First-principles data

compound; space group; system; theory; remark; result
PbSnCa6O2; Fm-3m; -; DFT (LDA); doubtful: it includes the strain energy of another functional's geometry; E_f -1.82 eV per atom
AuSbO2; R-3m; -; DFT (LDA); doubtful: it includes the strain energy of another functional's geometry; E_f -0.74 eV per atom
VMoS2Se2; P-6m2; -; optB88-vdW; doubtful: it includes the strain energy of another functional's geometry; E_f -0.87 eV per atom
anatase titanium dioxide; -; P = 6 GPa; DFT-PBEsol; -; relative volume variation -3.182 %